First-principles data

At the DFT-r2SCAN level, orthorhombic Pt5Mn in Cmmm shows a root-mean-square displacement of Mn along one axis at 0 K of 0.041 Å and a root-mean-square displacement of Pt along one axis at 0 K of 0.029 Å.
At the r²SCAN+rVV10 level, monoclinic Bi2Ba2O2S3 in C2/m shows a root-mean-square displacement of Ba along one axis at 0 K of 0.038 Å, a root-mean-square displacement of Bi along one axis at 0 K of 0.035 Å, a root-mean-square displacement of O along one axis at 0 K of 0.060 Å and a root-mean-square displacement of S along one axis at 0 K of 0.059 Å.
According to DFT-r2SCAN, tetragonal Cu9BaSi4 in I4/mcm has a root-mean-square displacement of Ba along one axis at 0 K of 0.033 Å, a root-mean-square displacement of Cu along one axis at 0 K of 0.043 Å and a root-mean-square displacement of Si along one axis at 0 K of 0.049 Å.
At the r²SCAN+U level, tetragonal TiCrBiO6 in P4_2nm shows a root-mean-square displacement of Bi along one axis at 0 K of 0.027 Å, a root-mean-square displacement of Cr along one axis at 0 K of 0.036 Å, a root-mean-square displacement of Ti along one axis at 0 K of 0.040 Å and a root-mean-square displacement of O along one axis at 0 K of 0.054 Å.
According to DFT-r2SCAN, rhombohedral NiFeTi2Sb2 in R3m has a root-mean-square displacement of Ti along one axis at 0 K of 0.041 Å, a root-mean-square displacement of Fe along one axis at 0 K of 0.037 Å, a root-mean-square displacement of Ni along one axis at 0 K of 0.039 Å and a root-mean-square displacement of Sb along one axis at 0 K of 0.032 Å.
According to DFT-r2SCAN, TcBe22 in Fd-3m has a root-mean-square displacement of Tc along one axis at 0 K of 0.029 Å and a root-mean-square displacement of Be along one axis at 0 K of 0.064 Å.
According to r²SCAN+rVV10, tetragonal Re2K4OCl10 in I4/mmm has a root-mean-square displacement of K along one axis at 0 K of 0.072 Å, a root-mean-square displacement of Re along one axis at 0 K of 0.035 Å, a root-mean-square displacement of O along one axis at 0 K of 0.057 Å and a root-mean-square displacement of Cl along one axis at 0 K of 0.062 Å.
According to r²SCAN+rVV10, orthorhombic RbI3 in Pnma has a root-mean-square displacement of Rb along one axis at 0 K of 0.062 Å and a root-mean-square displacement of I along one axis at 0 K of 0.052 Å.
According to r²SCAN+rVV10, orthorhombic CaSr2Te3 in Immm has a root-mean-square displacement of Sr along one axis at 0 K of 0.045 Å, a root-mean-square displacement of Ca along one axis at 0 K of 0.057 Å and a root-mean-square displacement of Te along one axis at 0 K of 0.041 Å.
According to DFT-r2SCAN, tetragonal Ag2SrBaS2F2 in P4mm has a root-mean-square displacement of Ag along one axis at 0 K of 0.052 Å, a root-mean-square displacement of Ba along one axis at 0 K of 0.038 Å, a root-mean-square displacement of Sr along one axis at 0 K of 0.043 Å, a root-mean-square displacement of S along one axis at 0 K of 0.055 Å and a root-mean-square displacement of F along one axis at 0 K of 0.064 Å.
According to DFT-r2SCAN, tetragonal MnMg2CaSe4 in I4/mmm has a root-mean-square displacement of Ca along one axis at 0 K of 0.050 Å, a root-mean-square displacement of Mg along one axis at 0 K of 0.067 Å, a root-mean-square displacement of Mn along one axis at 0 K of 0.055 Å and a root-mean-square displacement of Se along one axis at 0 K of 0.044 Å.
According to DFT-r2SCAN, zircon-type LuPO4 in I41/amd has a root-mean-square displacement of Lu along one axis at 0 K of 0.028 Å, a root-mean-square displacement of P along one axis at 0 K of 0.037 Å and a root-mean-square displacement of O along one axis at 0 K of 0.054 Å.
At the DFT-r2SCAN level, Gd2GeO5 in C2/c shows a root-mean-square displacement of Gd along one axis at 0 K of 0.032 Å, a root-mean-square displacement of Ge along one axis at 0 K of 0.035 Å and a root-mean-square displacement of O along one axis at 0 K of 0.060 Å.
At the r²SCAN+U level, tetragonal MoMg2O4 in P4_122 shows a root-mean-square displacement of Mg along one axis at 0 K of 0.049 Å, a root-mean-square displacement of Mo along one axis at 0 K of 0.032 Å and a root-mean-square displacement of O along one axis at 0 K of 0.053 Å.
According to DFT-r2SCAN, La3V2N6 in I4/mmm has a root-mean-square displacement of La along one axis at 0 K of 0.032 Å, a root-mean-square displacement of V along one axis at 0 K of 0.037 Å and a root-mean-square displacement of N along one axis at 0 K of 0.057 Å.
At the DFT-r2SCAN level, tetragonal BeCu2GeS4 in I-42m shows a root-mean-square displacement of Cu along one axis at 0 K of 0.051 Å, a root-mean-square displacement of Be along one axis at 0 K of 0.070 Å, a root-mean-square displacement of Ge along one axis at 0 K of 0.040 Å and a root-mean-square displacement of S along one axis at 0 K of 0.048 Å.